{"compound": "cubic Laves phase NpRu2", "method": "r2SCAN", "average partial charge on neptunium by Bader partitioning [e]": 1.20, "average partial charge on ruthenium by Bader partitioning [e]": -0.60}
{"compound": "RhPdSn4", "space_group": "P4/mmm", "method": "r2SCAN", "remark": "metallic, and in good metals electrons carry most of the heat", "B/G ratio": 3.07, "longitudinal acoustic velocity [km/s]": 4.06, "shear-wave speed cs [km/s]": 1.94, "average elastic wave velocity vm [km/s]": 2.18, "Debye temperature (ΘD) [K]": 232, "glass limit of κ_lat [W/(m·K)]": 0.56}
{"compound": "Nb12ZnSn3", "space_group": "Pmmm", "method": "r2SCAN", "N(EF) including spin-orbit coupling [per eV per atom]": 1.44}
{"compound": "MgZn2Ga2", "space_group": "I4/mmm", "method": "r2SCAN", "hyperbolic spectral bandwidth Δ(ħω) [eV]": 0.16, "avg. Im ε_inter for λ from 800 to 2500 nm": 15}
{"compound": "BaBiSb", "space_group": "Cmcm", "method": "r2SCAN+rVV10", "reflectance dip wavelength [nm]": 410, "reflectivity at the dip wavelength [%]": 33}
{"compound": "LiBa2CuH6", "space_group": "Fm-3m", "method": "r2SCAN+SOC", "spin splitting of the valence band [meV]": 0.00, "spin-splitting parameter α of the valence band [eV Å]": 0.00, "spin-orbit-induced spin splitting in the conduction band [meV]": 0.00, "coefficient α of the linear-in-k spin splitting in the conduction band [eV Å]": 0.00}
{"compound": "Ca2Mg2CuP3", "space_group": "P63/mmc", "method": "r2SCAN", "stiffness matrix element C11 [GPa]": 148, "stiffness matrix element C12 [GPa]": 44.0, "stiffness matrix element C13 [GPa]": 31.5, "stiffness matrix element C33 [GPa]": 108, "stiffness matrix element C44 [GPa]": 48.1}
{"compound": "YCuSi", "space_group": "P4/nmm", "method": "HSE06", "computed band gap [eV]": 0.0}